DFT results

At the DFT-PBE level, trigonal B4PAsSb2 [P3m1] shows a harmonic mean of the directional hole effective masses of 0.318 m_e.

According to B3LYP, rhombohedral AlInAsSb [R3m] has a calculated E_gap of 0.85 eV.